Calculated properties

1. bixbyite In2O3 in Ia-3, Ge on In's site next to Zn on In's site, charge 0, on the In site with 6 O at 2.18 Å and the In site with 6 O at 2.13 to 2.23 Å, atom: Ge with 6 O at 1.88 to 2.00 Å, part of the defect: HSE06 ΔSCF on r²SCAN geometries (remark: such values missed their lab check) Ge 2p BE shift referenced to the germanium-on-indium defect with charge +1 -0.53 eV